Relaxed structures from a DFT study of an adlayer of CH3C on Rh(100)

They can include metastable forms and reference structures, such as a clean host or a free molecule. Learned potentials proposed many of the starting structures, and made any amorphous part.

A slab (C16H24Rh80), relaxed in rev-vdW-DF2 with the first 48 atoms held:
120
Lattice="10.7803 0 0 0 10.7803 0 0 0 25" pbc="T T F"
Rh 0 0 6
Rh 2.695 0 6
Rh 5.39 0 6
Rh 8.085 0 6
Rh 0 2.695 6
Rh 2.695 2.695 6
Rh 5.39 2.695 6
Rh 8.085 2.695 6
Rh 0 5.39 6
Rh 2.695 5.39 6
Rh 5.39 5.39 6
Rh 8.085 5.39 6
Rh 0 8.085 6
Rh 2.695 8.085 6
Rh 5.39 8.085 6
Rh 8.085 8.085 6
Rh 1.347 1.347 7.906
Rh 4.043 1.347 7.906
Rh 6.738 1.347 7.906
Rh 9.433 1.347 7.906
Rh 1.347 4.043 7.906
Rh 4.043 4.043 7.906
Rh 6.738 4.043 7.906
Rh 9.433 4.043 7.906
Rh 1.347 6.738 7.906
Rh 4.043 6.738 7.906
Rh 6.738 6.738 7.906
Rh 9.433 6.738 7.906
Rh 1.347 9.433 7.906
Rh 4.043 9.433 7.906
Rh 6.738 9.433 7.906
Rh 9.433 9.433 7.906
Rh 0 0 9.811
Rh 2.695 0 9.811
Rh 5.39 0 9.811
Rh 8.085 0 9.811
Rh 0 2.695 9.811
Rh 2.695 2.695 9.811
Rh 5.39 2.695 9.811
Rh 8.085 2.695 9.811
Rh 0 5.39 9.811
Rh 2.695 5.39 9.811
Rh 5.39 5.39 9.811
Rh 8.085 5.39 9.811
Rh 0 8.085 9.811
Rh 2.695 8.085 9.811
Rh 5.39 8.085 9.811
Rh 8.085 8.085 9.811
Rh 1.347 1.348 11.732
Rh 4.041 1.348 11.671
Rh 6.738 1.348 11.732
Rh 9.434 1.347 11.671
Rh 1.347 4.044 11.671
Rh 4.043 4.043 11.732
Rh 6.739 4.041 11.671
Rh 9.433 4.043 11.732
Rh 1.347 6.738 11.732
Rh 4.044 6.737 11.671
Rh 6.738 6.738 11.732
Rh 9.431 6.738 11.671
Rh 1.348 9.431 11.671
Rh 4.043 9.433 11.732
Rh 6.737 9.434 11.671
Rh 9.433 9.433 11.732
Rh 2.695 0 13.663
Rh 5.389 0.001 13.663
Rh 8.085 0 13.663
Rh 0 2.695 13.663
Rh 2.694 2.696 13.663
Rh 5.39 2.695 13.663
Rh 8.086 2.694 13.663
Rh 2.695 5.39 13.663
Rh 5.391 5.389 13.663
Rh 8.085 5.39 13.663
Rh 10.779 5.391 13.663
Rh 0 8.085 13.663
Rh 2.696 8.084 13.663
Rh 5.39 8.085 13.663
Rh 8.084 8.086 13.663
Rh 0.001 10.779 13.663
C 9.442 1.344 14.598
C 4.034 1.351 14.597
C 6.741 4.033 14.598
C 1.344 4.051 14.598
C 4.051 6.734 14.597
C 9.424 6.741 14.597
C 1.351 9.424 14.598
C 6.734 9.442 14.598
C 9.467 1.333 16.121
C 4.008 1.362 16.12
C 6.752 4.007 16.12
C 1.332 4.077 16.12
C 4.077 6.723 16.12
C 9.398 6.752 16.12
C 1.362 9.398 16.121
C 6.723 9.466 16.121
H 9.071 0.384 16.52
H 4.619 0.545 16.54
H 2.979 1.239 16.5
H 10.497 1.451 16.5
H 8.861 2.153 16.54
H 4.399 2.313 16.52
H 6.634 2.978 16.5
H 2.149 3.466 16.54
H 0.381 3.685 16.519
H 7.701 4.404 16.52
H 5.931 4.614 16.54
H 1.455 5.105 16.501
H 3.681 5.774 16.52
H 10.008 5.934 16.54
H 8.37 6.629 16.5
H 5.107 6.841 16.5
H 3.471 7.543 16.54
H 9.79 7.702 16.52
H 1.244 8.368 16.5
H 7.539 8.855 16.54
H 5.771 9.075 16.519
H 2.311 9.794 16.52
H 0.541 10.004 16.54
H 6.846 10.495 16.501

A slab (C16H24Rh80), relaxed in rev-vdW-DF2 with the first 48 atoms held:
120
Lattice="10.7803 0 0 0 10.7803 0 0 0 25" pbc="T T F"
Rh 0 0 6
Rh 2.695 0 6
Rh 5.39 0 6
Rh 8.085 0 6
Rh 0 2.695 6
Rh 2.695 2.695 6
Rh 5.39 2.695 6
Rh 8.085 2.695 6
Rh 0 5.39 6
Rh 2.695 5.39 6
Rh 5.39 5.39 6
Rh 8.085 5.39 6
Rh 0 8.085 6
Rh 2.695 8.085 6
Rh 5.39 8.085 6
Rh 8.085 8.085 6
Rh 1.347 1.347 7.906
Rh 4.043 1.347 7.906
Rh 6.738 1.347 7.906
Rh 9.433 1.347 7.906
Rh 1.347 4.043 7.906
Rh 4.043 4.043 7.906
Rh 6.738 4.043 7.906
Rh 9.433 4.043 7.906
Rh 1.347 6.738 7.906
Rh 4.043 6.738 7.906
Rh 6.738 6.738 7.906
Rh 9.433 6.738 7.906
Rh 1.347 9.433 7.906
Rh 4.043 9.433 7.906
Rh 6.738 9.433 7.906
Rh 9.433 9.433 7.906
Rh 0 0 9.811
Rh 2.695 0 9.811
Rh 5.39 0 9.811
Rh 8.085 0 9.811
Rh 0 2.695 9.811
Rh 2.695 2.695 9.811
Rh 5.39 2.695 9.811
Rh 8.085 2.695 9.811
Rh 0 5.39 9.811
Rh 2.695 5.39 9.811
Rh 5.39 5.39 9.811
Rh 8.085 5.39 9.811
Rh 0 8.085 9.811
Rh 2.695 8.085 9.811
Rh 5.39 8.085 9.811
Rh 8.085 8.085 9.811
Rh 1.347 1.348 11.733
Rh 4.045 1.347 11.671
Rh 6.737 1.348 11.733
Rh 9.431 1.348 11.671
Rh 1.348 4.041 11.671
Rh 4.043 4.043 11.733
Rh 6.737 4.044 11.671
Rh 9.433 4.043 11.733
Rh 1.347 6.738 11.733
Rh 4.041 6.738 11.671
Rh 6.737 6.738 11.733
Rh 9.435 6.737 11.671
Rh 1.347 9.434 11.671
Rh 4.043 9.433 11.733
Rh 6.738 9.431 11.671
Rh 9.433 9.433 11.733
Rh -0.001 0.001 13.663
Rh 2.696 0.001 13.663
Rh 5.391 -0.001 13.663
Rh 8.085 0 13.662
Rh -0.001 2.695 13.664
Rh 2.696 2.694 13.663
Rh 5.391 2.696 13.665
Rh 8.084 2.696 13.663
Rh 0.001 5.389 13.663
Rh 2.694 5.39 13.663
Rh 5.389 5.391 13.664
Rh 8.086 5.391 13.663
Rh 0 8.086 13.665
Rh 2.694 8.086 13.663
Rh 5.389 8.085 13.664
Rh 8.086 8.085 13.663
C 4.051 1.345 14.599
C 9.423 1.348 14.599
C 1.35 4.034 14.599
C 6.737 4.053 14.599
C 4.033 6.739 14.599
C 9.441 6.735 14.599
C 1.346 9.443 14.599
C 6.74 9.424 14.598
C 4.075 1.337 16.122
C 9.393 1.349 16.122
C 1.358 4.011 16.122
C 6.735 4.083 16.122
C 4.003 6.74 16.122
C 9.465 6.727 16.122
C 6.749 9.402 16.122
C 1.345 9.473 16.122
H 3.65 0.401 16.524
H 9.925 0.475 16.535
H 8.356 1.316 16.497
H 5.107 1.425 16.503
H 3.492 2.175 16.539
H 9.868 2.256 16.532
H 1.274 2.978 16.503
H 7.607 3.547 16.536
H 5.826 3.611 16.532
H 2.292 4.439 16.524
H 0.517 4.589 16.538
H 6.772 5.12 16.497
H 9.038 5.793 16.524
H 4.54 5.87 16.536
H 2.966 6.702 16.497
H 10.497 6.813 16.503
H 8.884 7.567 16.538
H 4.472 7.651 16.532
H 6.662 8.37 16.502
H 2.217 8.938 16.536
H 0.436 9.001 16.532
H 7.684 9.827 16.523
H 5.909 9.983 16.538
H 1.381 10.51 16.497

A slab (C18H27Rh80), relaxed in rev-vdW-DF2 with the first 48 atoms held:
125
Lattice="10.7803 0 0 0 10.7803 0 0 0 25" pbc="T T F"
Rh 0 0 6
Rh 2.695 0 6
Rh 5.39 0 6
Rh 8.085 0 6
Rh 0 2.695 6
Rh 2.695 2.695 6
Rh 5.39 2.695 6
Rh 8.085 2.695 6
Rh 0 5.39 6
Rh 2.695 5.39 6
Rh 5.39 5.39 6
Rh 8.085 5.39 6
Rh 0 8.085 6
Rh 2.695 8.085 6
Rh 5.39 8.085 6
Rh 8.085 8.085 6
Rh 1.347 1.347 7.906
Rh 4.043 1.347 7.906
Rh 6.738 1.347 7.906
Rh 9.433 1.347 7.906
Rh 1.347 4.043 7.906
Rh 4.043 4.043 7.906
Rh 6.738 4.043 7.906
Rh 9.433 4.043 7.906
Rh 1.347 6.738 7.906
Rh 4.043 6.738 7.906
Rh 6.738 6.738 7.906
Rh 9.433 6.738 7.906
Rh 1.347 9.433 7.906
Rh 4.043 9.433 7.906
Rh 6.738 9.433 7.906
Rh 9.433 9.433 7.906
Rh 0 0 9.811
Rh 2.695 0 9.811
Rh 5.39 0 9.811
Rh 8.085 0 9.811
Rh 0 2.695 9.811
Rh 2.695 2.695 9.811
Rh 5.39 2.695 9.811
Rh 8.085 2.695 9.811
Rh 0 5.39 9.811
Rh 2.695 5.39 9.811
Rh 5.39 5.39 9.811
Rh 8.085 5.39 9.811
Rh 0 8.085 9.811
Rh 2.695 8.085 9.811
Rh 5.39 8.085 9.811
Rh 8.085 8.085 9.811
Rh 1.344 1.348 11.731
Rh 4.041 1.344 11.653
Rh 6.74 1.352 11.731
Rh 9.432 1.361 11.696
Rh 1.337 4.043 11.694
Rh 4.045 4.042 11.719
Rh 6.753 4.042 11.695
Rh 9.434 4.043 11.739
Rh 1.347 6.735 11.729
Rh 4.043 6.741 11.652
Rh 6.742 6.736 11.73
Rh 9.432 6.726 11.694
Rh 1.35 9.432 11.654
Rh 4.041 9.432 11.721
Rh 6.734 9.434 11.652
Rh 9.431 9.434 11.719
Rh 5.383 0.002 13.644
Rh 2.704 2.675 13.644
Rh 5.39 2.682 13.649
Rh 2.703 5.402 13.649
Rh 5.39 5.407 13.642
Rh 0.015 8.091 13.642
Rh 2.698 8.083 13.649
Rh 5.39 8.089 13.644
Rh 8.069 8.091 13.649
Rh 2.69 10.773 13.649
Rh 8.064 10.777 13.644
Rh 0.009 10.779 13.65
Rh 8.107 2.716 13.803
Rh 10.769 2.714 13.786
Rh 8.109 5.377 13.795
Rh 10.771 5.376 13.774
C 4.034 1.315 14.6
C 4.056 6.763 14.599
C 1.365 9.419 14.6
C 6.702 9.443 14.599
C 9.422 1.164 14.659
C 1.537 4.035 14.656
C 6.554 4.048 14.658
C 9.435 6.925 14.657
C 9.446 4.049 14.77
C 4.008 1.243 16.119
C 4.103 6.821 16.119
C 1.4 9.372 16.12
C 6.617 9.474 16.118
C 9.387 0.928 16.161
C 1.773 4.013 16.158
C 6.309 4.07 16.159
C 9.45 7.16 16.159
C 9.514 4.081 16.273
H 2.853 3.912 16.357
H 5.225 4.062 16.355
H 9.37 8.241 16.361
H 9.236 10.635 16.36
H 4.28 0.235 16.471
H 3.004 1.474 16.513
H 5.139 6.743 16.488
H 3.687 7.771 16.493
H 1.42 8.331 16.484
H 5.613 9.18 16.463
H 2.293 9.883 16.516
H 6.82 10.485 16.51
H 4.72 1.949 16.575
H 10.179 4.875 16.622
H 6.707 4.983 16.634
H 3.522 6.005 16.577
H 10.391 6.825 16.627
H 7.336 8.779 16.583
H 0.518 9.86 16.563
H 10.332 1.218 16.652
H 8.56 1.469 16.651
H 9.905 3.146 16.686
H 1.273 3.163 16.65
H 6.745 3.193 16.668
H 8.538 4.258 16.735
H 1.435 4.94 16.651
H 8.613 6.659 16.673

A slab (C18H27Rh80), relaxed in rev-vdW-DF2 with the first 48 atoms held:
125
Lattice="10.7803 0 0 0 10.7803 0 0 0 25" pbc="T T F"
Rh 0 0 6
Rh 2.695 0 6
Rh 5.39 0 6
Rh 8.085 0 6
Rh 0 2.695 6
Rh 2.695 2.695 6
Rh 5.39 2.695 6
Rh 8.085 2.695 6
Rh 0 5.39 6
Rh 2.695 5.39 6
Rh 5.39 5.39 6
Rh 8.085 5.39 6
Rh 0 8.085 6
Rh 2.695 8.085 6
Rh 5.39 8.085 6
Rh 8.085 8.085 6
Rh 1.347 1.347 7.906
Rh 4.043 1.347 7.906
Rh 6.738 1.347 7.906
Rh 9.433 1.347 7.906
Rh 1.347 4.043 7.906
Rh 4.043 4.043 7.906
Rh 6.738 4.043 7.906
Rh 9.433 4.043 7.906
Rh 1.347 6.738 7.906
Rh 4.043 6.738 7.906
Rh 6.738 6.738 7.906
Rh 9.433 6.738 7.906
Rh 1.347 9.433 7.906
Rh 4.043 9.433 7.906
Rh 6.738 9.433 7.906
Rh 9.433 9.433 7.906
Rh 0 0 9.811
Rh 2.695 0 9.811
Rh 5.39 0 9.811
Rh 8.085 0 9.811
Rh 0 2.695 9.811
Rh 2.695 2.695 9.811
Rh 5.39 2.695 9.811
Rh 8.085 2.695 9.811
Rh 0 5.39 9.811
Rh 2.695 5.39 9.811
Rh 5.39 5.39 9.811
Rh 8.085 5.39 9.811
Rh 0 8.085 9.811
Rh 2.695 8.085 9.811
Rh 5.39 8.085 9.811
Rh 8.085 8.085 9.811
Rh 1.344 1.348 11.73
Rh 4.042 1.344 11.653
Rh 6.739 1.352 11.732
Rh 9.432 1.361 11.696
Rh 1.337 4.043 11.694
Rh 4.044 4.042 11.719
Rh 6.752 4.042 11.695
Rh 9.434 4.043 11.739
Rh 1.347 6.735 11.729
Rh 4.043 6.741 11.652
Rh 6.742 6.736 11.73
Rh 9.432 6.726 11.694
Rh 1.35 9.432 11.654
Rh 4.041 9.432 11.721
Rh 6.734 9.434 11.652
Rh 9.431 9.434 11.719
Rh 5.383 0.002 13.645
Rh 2.703 2.675 13.643
Rh 5.39 2.681 13.649
Rh 2.702 5.402 13.649
Rh 5.389 5.407 13.642
Rh 0.015 8.092 13.643
Rh 2.699 8.082 13.648
Rh 5.39 8.089 13.645
Rh 8.07 8.091 13.648
Rh 2.69 10.773 13.648
Rh 8.063 10.777 13.645
Rh 0.009 -0.001 13.65
Rh 8.107 2.716 13.804
Rh 10.769 2.715 13.787
Rh 8.108 5.378 13.792
Rh 10.77 5.377 13.774
C 4.031 1.316 14.6
C 4.056 6.761 14.599
C 1.37 9.42 14.6
C 6.702 9.442 14.599
C 9.422 1.164 14.659
C 1.536 4.034 14.656
C 6.554 4.048 14.658
C 9.435 6.925 14.657
C 9.445 4.05 14.77
C 3.994 1.248 16.119
C 4.103 6.812 16.119
C 1.417 9.377 16.12
C 6.618 9.471 16.118
C 9.388 0.926 16.16
C 1.772 4.008 16.158
C 6.31 4.071 16.159
C 9.45 7.161 16.159
C 9.507 4.091 16.273
H 2.849 3.888 16.357
H 5.226 4.054 16.355
H 9.382 8.243 16.36
H 9.254 10.63 16.359
H 4.324 0.26 16.479
H 2.974 1.419 16.501
H 5.142 6.771 16.485
H 3.652 7.744 16.5
H 1.349 8.34 16.49
H 5.612 9.181 16.463
H 2.357 9.807 16.502
H 6.826 10.479 16.512
H 8.551 1.452 16.65
H 4.657 1.998 16.579
H 10.208 4.857 16.618
H 6.699 4.989 16.632
H 3.556 5.971 16.573
H 10.385 6.814 16.629
H 7.333 8.771 16.581
H 0.588 9.945 16.57
H 10.327 1.232 16.654
H 9.849 3.143 16.698
H 1.256 3.167 16.651
H 6.754 3.199 16.67
H 8.539 4.323 16.727
H 1.45 4.941 16.65
H 8.605 6.67 16.671

A slab (C18H27Rh80), relaxed in rev-vdW-DF2 with the first 48 atoms held:
125
Lattice="10.7803 0 0 0 10.7803 0 0 0 25" pbc="T T F"
Rh 0 0 6
Rh 2.695 0 6
Rh 5.39 0 6
Rh 8.085 0 6
Rh 0 2.695 6
Rh 2.695 2.695 6
Rh 5.39 2.695 6
Rh 8.085 2.695 6
Rh 0 5.39 6
Rh 2.695 5.39 6
Rh 5.39 5.39 6
Rh 8.085 5.39 6
Rh 0 8.085 6
Rh 2.695 8.085 6
Rh 5.39 8.085 6
Rh 8.085 8.085 6
Rh 1.347 1.347 7.906
Rh 4.043 1.347 7.906
Rh 6.738 1.347 7.906
Rh 9.433 1.347 7.906
Rh 1.347 4.043 7.906
Rh 4.043 4.043 7.906
Rh 6.738 4.043 7.906
Rh 9.433 4.043 7.906
Rh 1.347 6.738 7.906
Rh 4.043 6.738 7.906
Rh 6.738 6.738 7.906
Rh 9.433 6.738 7.906
Rh 1.347 9.433 7.906
Rh 4.043 9.433 7.906
Rh 6.738 9.433 7.906
Rh 9.433 9.433 7.906
Rh 0 0 9.811
Rh 2.695 0 9.811
Rh 5.39 0 9.811
Rh 8.085 0 9.811
Rh 0 2.695 9.811
Rh 2.695 2.695 9.811
Rh 5.39 2.695 9.811
Rh 8.085 2.695 9.811
Rh 0 5.39 9.811
Rh 2.695 5.39 9.811
Rh 5.39 5.39 9.811
Rh 8.085 5.39 9.811
Rh 0 8.085 9.811
Rh 2.695 8.085 9.811
Rh 5.39 8.085 9.811
Rh 8.085 8.085 9.811
Rh 1.347 1.347 11.647
Rh 4.043 1.347 11.725
Rh 6.737 1.35 11.683
Rh 9.432 1.347 11.723
Rh 1.347 4.044 11.719
Rh 4.047 4.05 11.675
Rh 9.429 4.052 11.675
Rh 1.347 6.742 11.659
Rh 4.052 6.738 11.741
Rh 6.737 6.734 11.719
Rh 9.424 6.738 11.743
Rh 1.347 9.431 11.722
Rh 4.046 9.422 11.67
Rh 6.738 9.437 11.743
Rh 9.43 9.421 11.67
Rh 6.738 4.036 11.75
Rh 0.007 0.007 13.64
Rh 2.687 0.007 13.64
Rh 0.011 2.688 13.641
Rh 2.684 2.689 13.642
Rh 0.01 5.399 13.65
Rh 2.685 5.399 13.645
Rh 5.375 0.015 13.67
Rh 8.099 0.016 13.668
Rh 5.373 2.67 13.68
Rh 8.102 2.67 13.678
Rh 5.354 5.342 13.739
Rh 8.12 5.342 13.739
Rh 0.006 8.087 13.659
Rh 2.69 8.087 13.655
Rh 5.361 8.12 13.733
Rh 8.115 8.121 13.732
C 1.346 1.331 14.599
C 6.738 1.336 14.611
C 3.928 4.026 14.64
C 9.544 4.022 14.641
C 1.356 6.735 14.613
C 3.959 9.461 14.638
C 9.514 9.463 14.639
C 6.737 5.209 15.035
C 6.738 8.066 15.039
C 1.341 1.283 16.118
C 6.739 1.303 16.131
C 3.725 4.025 16.144
C 9.74 4.013 16.147
C 1.383 6.725 16.133
C 3.838 9.509 16.149
C 9.627 9.516 16.151
H 10.777 3.746 16.401
H 2.682 3.773 16.393
H 1.37 0.244 16.482
H 6.74 0.268 16.511
H 0.431 1.74 16.538
H 2.218 1.793 16.547
H 5.843 1.795 16.55
H 7.633 1.799 16.549
C 6.736 4.98 16.498
H 1.2 5.714 16.531
H 2.362 7.059 16.516
C 6.739 8.108 16.519
H 2.809 9.749 16.454
H 10.639 9.815 16.461
H 3.921 5.02 16.577
H 9.553 5.01 16.581
H 0.614 7.394 16.554
H 4.084 8.536 16.603
H 9.428 8.531 16.602
H 8.922 10.242 16.593
H 4.5 10.272 16.595
H 4.374 3.294 16.658
H 9.078 3.29 16.654
H 6.739 3.894 16.689
H 6.728 9.161 16.847
H 5.849 7.624 16.948
H 7.638 7.641 16.946
H 5.843 5.398 16.982
H 7.627 5.402 16.983

A slab (C18H27Rh80), relaxed in rev-vdW-DF2 with the first 48 atoms held:
125
Lattice="10.7803 0 0 0 10.7803 0 0 0 25" pbc="T T F"
Rh 0 0 6
Rh 2.695 0 6
Rh 5.39 0 6
Rh 8.085 0 6
Rh 0 2.695 6
Rh 2.695 2.695 6
Rh 5.39 2.695 6
Rh 8.085 2.695 6
Rh 0 5.39 6
Rh 2.695 5.39 6
Rh 5.39 5.39 6
Rh 8.085 5.39 6
Rh 0 8.085 6
Rh 2.695 8.085 6
Rh 5.39 8.085 6
Rh 8.085 8.085 6
Rh 1.347 1.347 7.906
Rh 4.043 1.347 7.906
Rh 6.738 1.347 7.906
Rh 9.433 1.347 7.906
Rh 1.347 4.043 7.906
Rh 4.043 4.043 7.906
Rh 6.738 4.043 7.906
Rh 9.433 4.043 7.906
Rh 1.347 6.738 7.906
Rh 4.043 6.738 7.906
Rh 6.738 6.738 7.906
Rh 9.433 6.738 7.906
Rh 1.347 9.433 7.906
Rh 4.043 9.433 7.906
Rh 6.738 9.433 7.906
Rh 9.433 9.433 7.906
Rh 0 0 9.811
Rh 2.695 0 9.811
Rh 5.39 0 9.811
Rh 8.085 0 9.811
Rh 0 2.695 9.811
Rh 2.695 2.695 9.811
Rh 5.39 2.695 9.811
Rh 8.085 2.695 9.811
Rh 0 5.39 9.811
Rh 2.695 5.39 9.811
Rh 5.39 5.39 9.811
Rh 8.085 5.39 9.811
Rh 0 8.085 9.811
Rh 2.695 8.085 9.811
Rh 5.39 8.085 9.811
Rh 8.085 8.085 9.811
Rh 4.061 6.761 11.64
Rh 1.342 1.342 11.719
Rh 6.725 1.345 11.724
Rh 9.425 1.335 11.721
Rh 4.016 1.355 11.686
Rh 1.34 4.037 11.712
Rh 6.736 4.043 11.678
Rh 9.426 4.034 11.719
Rh 4.034 4.052 11.718
Rh 1.354 6.732 11.72
Rh 6.752 6.737 11.721
Rh 9.437 6.709 11.685
Rh 1.351 9.432 11.684
Rh 4.042 9.448 11.723
Rh 6.746 9.438 11.658
Rh 9.435 9.42 11.73
Rh 5.383 0.008 13.649
Rh 5.416 5.422 13.632
Rh 2.762 5.466 13.605
Rh 2.725 8.124 13.645
Rh 5.411 8.11 13.646
Rh 8.041 10.729 13.585
Rh 10.704 2.612 13.69
Rh 5.31 2.704 13.652
Rh 7.99 2.757 13.663
Rh 0.005 8.006 13.652
Rh 8.093 8.069 13.653
Rh 0.077 10.692 13.681
Rh 2.695 0.084 13.772
Rh 2.574 2.758 13.831
Rh 0.034 5.271 13.829
Rh 8.146 5.373 13.781
C 6.553 4.053 14.639
C 4.112 6.79 14.614
C 1.339 9.248 14.644
C 6.745 9.442 14.601
C 4.167 1.321 14.67
C 1.195 1.352 14.715
C 9.421 3.858 14.706
C 9.408 6.846 14.669
C 1.661 4.391 14.81
C 6.335 4.086 16.142
C 4.263 6.862 16.124
C 1.341 9.038 16.149
C 6.773 9.488 16.12
C 1.066 1.312 16.219
C 4.299 1.305 16.181
C 9.33 3.598 16.19
C 9.391 6.955 16.182
C 1.784 4.598 16.297
H 8.668 2.736 16.382
H 5.255 4.153 16.353
H 5.302 7.104 16.401
H 1.32 7.958 16.368
H 0.054 0.987 16.516
H 5.359 1.386 16.471
H 1.82 5.68 16.504
H 9.471 8.009 16.492
H 7.135 8.537 16.545
H 5.77 9.68 16.535
H 7.446 10.29 16.476
H 3.913 0.364 16.612
H 6.705 3.179 16.644
H 10.3 3.321 16.611
H 6.814 4.96 16.616
H 4.016 5.907 16.609
H 10.227 6.406 16.647
H 8.45 6.559 16.605
H 3.617 7.64 16.562
H 2.248 9.447 16.627
H 0.463 9.489 16.637
H 1.784 0.623 16.677
H 3.758 2.14 16.657
H 1.253 2.293 16.67
H 2.712 4.147 16.69
H 8.947 4.454 16.763
H 0.948 4.203 16.889

A slab (C20H30Rh80), relaxed in rev-vdW-DF2 with the first 48 atoms held:
130
Lattice="10.7803 0 0 0 10.7803 0 0 0 25" pbc="T T F"
Rh 0 0 6
Rh 2.695 0 6
Rh 5.39 0 6
Rh 8.085 0 6
Rh 0 2.695 6
Rh 2.695 2.695 6
Rh 5.39 2.695 6
Rh 8.085 2.695 6
Rh 0 5.39 6
Rh 2.695 5.39 6
Rh 5.39 5.39 6
Rh 8.085 5.39 6
Rh 0 8.085 6
Rh 2.695 8.085 6
Rh 5.39 8.085 6
Rh 8.085 8.085 6
Rh 1.347 1.347 7.906
Rh 4.043 1.347 7.906
Rh 6.738 1.347 7.906
Rh 9.433 1.347 7.906
Rh 1.347 4.043 7.906
Rh 4.043 4.043 7.906
Rh 6.738 4.043 7.906
Rh 9.433 4.043 7.906
Rh 1.347 6.738 7.906
Rh 4.043 6.738 7.906
Rh 6.738 6.738 7.906
Rh 9.433 6.738 7.906
Rh 1.347 9.433 7.906
Rh 4.043 9.433 7.906
Rh 6.738 9.433 7.906
Rh 9.433 9.433 7.906
Rh 0 0 9.811
Rh 2.695 0 9.811
Rh 5.39 0 9.811
Rh 8.085 0 9.811
Rh 0 2.695 9.811
Rh 2.695 2.695 9.811
Rh 5.39 2.695 9.811
Rh 8.085 2.695 9.811
Rh 0 5.39 9.811
Rh 2.695 5.39 9.811
Rh 5.39 5.39 9.811
Rh 8.085 5.39 9.811
Rh 0 8.085 9.811
Rh 2.695 8.085 9.811
Rh 5.39 8.085 9.811
Rh 8.085 8.085 9.811
Rh 4.049 1.343 11.628
Rh 6.724 9.448 11.629
Rh 1.348 1.336 11.719
Rh 6.746 1.359 11.718
Rh 9.434 1.359 11.688
Rh 1.35 4.039 11.711
Rh 4.053 4.046 11.716
Rh 9.446 4.046 11.735
Rh 6.767 4.05 11.683
Rh 1.339 6.724 11.737
Rh 4.024 6.738 11.681
Rh 6.736 6.742 11.718
Rh 9.435 6.729 11.716
Rh 1.343 9.404 11.687
Rh 4.029 9.428 11.719
Rh 9.428 9.431 11.722
Rh 2.722 0.009 13.633
Rh 5.393 0.004 13.619
Rh 8.073 0.032 13.639
Rh 2.723 2.673 13.612
Rh 5.39 2.681 13.624
Rh 5.437 5.392 13.641
Rh 5.348 8.102 13.629
Rh 8.009 8.15 13.606
Rh 0.009 10.721 13.649
Rh 10.75 2.64 13.783
Rh 8.09 2.765 13.771
Rh 2.735 5.428 13.78
Rh 8.184 5.435 13.814
Rh 10.723 7.973 13.793
Rh 2.613 8.086 13.792
Rh 0.093 5.278 13.857
C 4.094 1.326 14.606
C 6.673 9.472 14.607
C 9.444 1.149 14.668
C 1.556 3.848 14.721
C 6.555 4.009 14.668
C 4.228 6.739 14.663
C 1.407 9.632 14.683
C 9.441 4.033 14.777
C 1.337 6.726 14.771
C 9.116 7.059 14.803
C 4.239 1.269 16.116
C 6.516 9.541 16.116
C 9.393 0.93 16.169
C 1.803 3.647 16.204
C 6.311 4.002 16.166
C 4.461 6.808 16.162
C 1.418 9.856 16.183
C 9.443 3.966 16.279
C 1.301 6.674 16.273
C 8.963 7.254 16.288
H 1.484 0.157 16.39
H 5.301 1.23 16.405
H 2.844 3.923 16.448
H 5.23 4.084 16.361
H 5.541 6.888 16.363
H 5.454 9.613 16.395
H 9.329 10.63 16.379
H 3.751 0.375 16.536
H 1.666 2.586 16.471
H 9.04 8.329 16.525
H 7.028 10.423 16.535
H 8.514 1.408 16.634
H 3.802 2.149 16.609
H 6.644 3.062 16.64
H 0.549 5.955 16.616
H 7.974 6.895 16.625
H 3.975 7.685 16.622
H 6.921 8.652 16.617
H 10.293 1.306 16.683
H 10.255 3.339 16.657
H 8.517 3.532 16.666
H 6.803 4.844 16.682
H 9.542 4.955 16.741
H 4.109 5.904 16.688
H 2.252 6.354 16.707
H 1.042 7.64 16.717
H 2.282 9.372 16.671
H 0.498 9.497 16.674
H 1.162 4.236 16.868
H 9.716 6.751 16.904
